Computed values

When SrAu2Al3 [C2/m] is calculated with DFT (r2SCAN), the reflectance (450 nm) is 46 %, the reflectance (550 nm) is 52 %, the reflectance (633 nm) is 62 % and the reflectance (650 nm) is 63 %.

We ran DFT (r2SCAN) on monoclinic Zr2AuGa3 [No. 8] and found that its reflectance (450 nm) is 50 %, its reflectance (550 nm) is 50 %, its reflectance (633 nm) is 49 % and its reflectance (650 nm) is 50 %.

We ran r2SCAN+rVV10 on Zr2Te [C2/m] and found that its reflectance (450 nm) is 41 %, its reflectance (550 nm) is 43 %, its reflectance (633 nm) is 46 % and its reflectance (650 nm) is 47 %.

When HfTaZn4 [F-43m] is calculated with DFT (r2SCAN), the reflectance (450 nm) is 44 %, the reflectance (550 nm) is 49 %, the reflectance (633 nm) is 52 % and the reflectance (650 nm) is 53 %.

When tetragonal Ca2MgNi4Ge3 [No. 115] is calculated with DFT (r2SCAN), the reflectance (450 nm) is 47 %, the reflectance (550 nm) is 58 %, the reflectance (633 nm) is 64 % and the reflectance (650 nm) is 63 %.

We ran DFT (r2SCAN) on cubic Gd3InN [No. 221] and found that its reflectance (450 nm) is 45 %, its reflectance (550 nm) is 53 %, its reflectance (633 nm) is 49 % and its reflectance (650 nm) is 48 %.

When MgHfIrZn [F-43m] is calculated with DFT (r2SCAN), the reflectance (450 nm) is 48 %, the reflectance (550 nm) is 35 %, the reflectance (633 nm) is 41 % and the reflectance (650 nm) is 45 %.

We ran DFT (r2SCAN) on orthorhombic La2Ni5Zn5 [No. 47] and found that its reflectance (450 nm) is 49 %, its reflectance (550 nm) is 50 %, its reflectance (633 nm) is 56 % and its reflectance (650 nm) is 58 %.